Simulation summary

La2ZrO5 (Pnma) | r²SCAN | work of adhesion to Al(001) by r2SCAN 0.89 J/m² | energy of the interface with Al(001) by r2SCAN 1.19 J/m² | wetting ratio with Al(001) by r2SCAN 0.41
FeB-type hafnium monosilicide, partner: Al(001), face: (1 0 1) | r²SCAN | work of adhesion to Al(001) by r2SCAN 2.74 J/m² | wetting ratio with Al(001) by r2SCAN 1.27